Simulation summary

According to DFT-PBEsol, a C atom occupying a N lattice site in TiN (titanium nitride) (1 in 16) has an a-axis lattice constant of 4.209 Å, a doped-site bond distance d$_{avg}$, averaged over the 6 nearest neighbours of 2.091 Å and a relative variation of the volume per atom of 0.364 %.